DFT results

compound & system & theory & remark & result \\
\hline
a-InGaZnO (In:Ga:Zn = 10:1:1) & metal atom (of those within 4 Å) whose 1s level changes most at an O vacancy (charge +2) & HSE06 ΔSCF on r2SCAN geometries & not checked against measurements; a learned potential made the glass; some sites aren't minima in HSE06; some sites include a lasting rearrangement of the glass & 1σ of the In 3d CLS (N = 16 sites with In as that atom) 0.27 eV \\
a-InGaZnO (In:Ga:Zn = 2:1:3) & metal atom (of those within 4 Å) whose 1s level changes most at an O vacancy (charge +2) & HSE06 ΔSCF on r2SCAN geometries & not checked against measurements; a learned potential made the glass & 1σ of the In 3d CLS (N = 4 sites with In as that atom) 0.29 eV \\
a-InGaZnO (In:Ga:Zn = 2:1:2) & nearest metal to an H on metal at interstitial H (charge -1) & HSE06 ΔSCF on r2SCAN geometries & not checked against measurements; a learned potential made the glass; some sites aren't minima in HSE06; some sites include a lasting rearrangement of the glass; most sites probably have a lower form & 1σ of the In 3d CLS (N = 4 sites with In as that atom) 0.27 eV \\
a-InGaZnO (In:Ga:Zn = 4:2:3) & metal with a share of the trapped electrons at an O vacancy holding one H (charge -1; with two electrons trapped on metals) & r2SCAN ΔSCF & not checked against measurements; a learned potential made the glass; most sites may ionize in a larger cell; some sites include a lasting rearrangement of the glass; most sites are probably less stable than at charge +1 & 1σ of the In 3d CLS (N = 18 sites with In as that atom) 0.29 eV \\
amorphous In2O3 & nearest metal to an H on metal at interstitial H (charge -1) & HSE06 ΔSCF on r2SCAN geometries & not checked against measurements; a learned potential made the glass; some sites include a lasting rearrangement of the glass; most sites probably have a lower form & 1σ of the In 3d CLS (N = 16 sites with In as that atom) 0.20 eV \\
In-Ga-O in the amorphous phase (In:Ga at. ratio 2:1) & metal with a share of the trapped electrons at interstitial H (charge -1; with two electrons trapped on metals) & HSE06 ΔSCF on r2SCAN geometries & not checked against measurements; a learned potential made the glass; some sites may ionize in a larger cell; some sites aren't minima in HSE06; some sites include a lasting rearrangement of the glass; most sites are probably less stable than at charge +1 & 1σ of the In 3d CLS (N = 11 sites with In as that atom) 0.31 eV \\
a-InGaZnO$_4$ (low density, 4.75 g/cc) & metal with a share of the trapped electrons at an O vacancy holding one H (charge -1; with two electrons trapped on metals) & HSE06 ΔSCF on r2SCAN geometries & not checked against measurements; a learned potential made the glass; some sites may ionize in a larger cell; some sites aren't minima in HSE06; some sites include a lasting rearrangement of the glass; most sites are probably less stable than at charge +1 & 1σ of the In 3d CLS (N = 26 sites with In as that atom) 0.49 eV \\
amorphous In-Ga-Zn oxide (In:Ga:Zn = 3:1:1) & metal with a share of the trapped electrons at interstitial H (charge -1; with two electrons trapped on metals) & r2SCAN ΔSCF & not checked against measurements; a learned potential made the glass; most sites may ionize in a larger cell; most sites include a lasting rearrangement of the glass; most sites are probably less stable than at charge +1 & 1σ of the In 3d CLS (N = 17 sites with In as that atom) 0.25 eV \\
amorphous In-Zn oxide (In:Zn = 1:1) & nearest metal to an H on metal at an O vacancy holding one H (charge +1) & HSE06 ΔSCF on r2SCAN geometries & not checked against measurements; a learned potential made the glass; some sites include a lasting rearrangement of the glass & 1σ of the In 3d CLS (N = 6 sites with In as that atom) 0.31 eV; 1σ of the Zn 2p CLS (N = 6 sites with Zn as that atom) 0.12 eV \\